Compound & System & Functional & Remark & Zero-field splitting D (spin-spin part only) [MHz] & Size of the zero-field splitting E (spin-spin part only) [MHz] \\
\hline
3C-carborundum & complex formed by a silicon-site vacancy and a carbon antisite on the silicon site, 3C polytype, charge state -1, S = 3/2, approximately Cs symmetry & PBEsol on HSE06 geometries & such values missed their lab check; not corrected for spin contamination; values under 150 MHz may be the supercell's; D's sign means little & -271 & 78 \\